Computed values

We ran r²SCAN on a single H substituting for one O in amorphous Sn–Zn oxide of composition Sn:Zn = 1:1 (0 charge state, H coordinated by three Sn (1.83, 2.25, 2.34 Å) and 2.56 Å from the closest O) (remark: a learned potential made the glass) and found that its Bader charge of H is -0.45 e.
We ran r²SCAN on an O vacancy occupied by a single H atom in amorphous In-Ga-Sn-O (In:Ga:Sn = 1:1:1) (q = 0, d(H–Ga) = 1.58 Å, d_min(H···O) = 2.47 Å) (remark: a learned potential made the glass) and found that its Bader charge of H is -0.41 e.